Simulation summary

Calculations on AlKFr2Cl6 (space group Fm-3m) with DFT-PBEsol yield an arithmetic mean of the Voigt and Reuss shear moduli of 10.50 GPa, a polycrystalline Young's modulus (Hill) of 27.01 GPa, a single-crystal elastic constant C11 of 43.93 GPa, a single-crystal elastic constant C12 of 9.65 GPa and a single-crystal elastic constant C44 of 7.48 GPa. With DFT-r2SCAN, we obtain for a substitutional Nb impurity at the Ti site in ordered Zr0.5Ti0.5Fe (space group P4/mmm) (site fraction 1/8) a substitution energy of 0.76 eV. Calculations on La substituting for Ba in LiBaP (space group P-6m2) (1 in 8) with DFT-HSE06 (remark: doubtful: the moment doesn't fit the electron count, so bands are partly filled on this k-mesh) yield a calculated largest spacing between adjacent energy levels near the Fermi level of 1.075 eV, a calculated HOMO-LUMO gap of 0.000 eV, a total magnetic moment per cell of 0.750 μ_B and a largest single-site spin moment (m_max) of 0.098 μ_B. With DFT-r2SCAN, we obtain for ZrHf2Sc3N6(010) surface (space group C2/m) (d_slab = 14.3 Å) an average nearest-neighbor distance ⟨d_NN⟩ of 2.188 Å, an extent of the slab's atomic coordinates along the surface normal of 12.60 Å and a shortest interatomic contact of 2.118 Å. With r²SCAN+SOC, we obtain for TiHfSi(101) surface (space group P4/nmm) (d_slab = 9.9 Å) a DOS within ~0.2 eV of E_F of 1.075 states/eV per atom. Calculations on a substitutional As impurity at the Sb site (site 2 of 3) in AlIn5Sb6 (space group P-4m2) (site fraction 1/24) with DFT-PBEsol yield a calculated HOMO-LUMO gap of 0.000 eV. Calculations on Bi2IrSc4(101) surface (space group I4/mcm) (d_slab = 12.3 Å) with DFT-HSE06 (remark: doubtful: it includes the strain energy of another functional's geometry) yield a surface formation energy of 1.17 J/m^2. Calculations on InRh2Mg (space group Fm-3m) with PBEsol+DMFT yield a largest long-lived d-shell local moment in the paramagnetic state of 0.047 μ_B, a max. d-shell μ_inst of 1.085 μ_B and an effective mass enhancement of 1.141. With DFT-r2SCAN, we obtain for the neutral N vacancy in PbC2N2S2 (space group C2/c) (pure-element reservoirs, 28-atom supercell) an E_form of 2.87 eV. Calculations on a substitutional Hf impurity at the Ta site (site 2 of 2) in ordered Ta0.625Nb0.375C (space group P4/mmm) (site fraction 1/10) with DFT-r2SCAN yield a length of lattice vector a of 6.335 Å, a c lattice constant of 4.479 Å, an avg. dopant–NN distance (6 neighbors) of 2.254 Å and a volumetric strain based on volume per atom of 0.657 %. With DFT-HSE06, we obtain for Ga2Pd6Sc(010) surface (space group C2/m) (d_slab = 6.7 Å) an electron work function of 4.38 eV. Calculations on the (010) surface of CoMnS3 (space group P21/m) (6.5 Å film) with DFT-r2SCAN yield a net magnetic moment μ of 1.00 Bohr magnetons per atom. Calculations on Ni8Co4Fe(001) surface (space group C2/m) (d_slab = 10.1 Å) with PBEsol+SOC yield a DOS within ~0.2 eV of E_F of 1.284 states/eV per atom, a largest single-site spin moment (m_max) of 2.573 μ_B and a max. abs. orbital moment on a single atom of 0.146 μ_B. With HSE03, we obtain for an isolated sheet of ZrGeSSe3 (space group Cmc2_1) (number of layers: 1) an IP of 5.49 eV. Calculations on the (100) surface of Au6Ag2Zn3 (space group C2/m) (13.9 Å film) with DFT-PBEsol yield an electron work function of 4.74 eV. With DFT-HSE06, we obtain for a (110) film of RhPtPd2Ga2 (about 7 Å thick (on the ordered crystal's own axes)) a calculated energy gap of 0.00 eV.